First-principles data

cubic CaLa6Te8 in Fm-3m, no. 225 by r2SCAN+rVV10 → nearest neighbours (Ca–Te) 3.21 Å, nearest neighbours (La–Te) 3.22 Å